Calculated properties

RbCuCrN2 (P-4m2) / PET-OMat-S (machine-learned potential) / softest optical mode frequency at q = 0 (negative if unstable): 55.69 cm-1
zirconium tetrachloride (P2/c), -4.5% uniaxial strain along [010] / PBE+D3(BJ) / softest optical mode frequency at q = 0 (negative if unstable): 40.54 cm-1 / mean high-frequency relative permittivity: 3.461 / isotropically averaged refractive index n(λ → ∞): 1.860
LaTeCl (P4/nmm), -3.6% uniaxial strain along [110] / DFT-r2SCAN / softest optical mode frequency at q = 0 (negative if unstable): 63.36 cm-1
Cu3In2ScO6 (P-3m1) / DFT-PBEsol / softest optical mode frequency at q = 0 (negative if unstable): 26.40 cm-1
La2GaAlO6 (P4/mmm) / MACE-MPA-0 (machine-learned potential) / softest optical mode frequency at q = 0 (negative if unstable): 62.34 cm-1
CdIn2SnO6 (P-6m2) / MACE-MPA-0 (machine-learned potential) / softest optical mode frequency at q = 0 (negative if unstable): -151.6 cm-1
aluminum antimonide, -2.4% biaxial strain in the (001) plane / PET-MAD-S 1.6+D3(BJ) (machine-learned potential) / softest optical mode frequency at q = 0 (negative if unstable): 318.0 cm-1
AlN (F-43m), -2% biaxial strain in the (111) plane / MEAM (force field) / softest optical mode frequency at q = 0 (negative if unstable): 835.1 cm-1